Computed values

| Crystal | Space group | Theory | Real part of the relative permittivity at 633 nm | Imaginary part of the dielectric constant at a wavelength of 633 nm |
|---|---|---|---|---|
| CrFePt2 | I-4m2, #119 | r²SCAN | -2.0 | 31 |